DFT results

When AlH2(CH3)(ads) on Al3Ta(110) with Al termination is calculated with rev-vdW-DF2 (remark: this method missed its lab check), the ΔE_ads (negative for stable adsorption) is -2.18 eV and the energy of formation from Al(s), CH4(g) and H2(g) is -0.60 eV.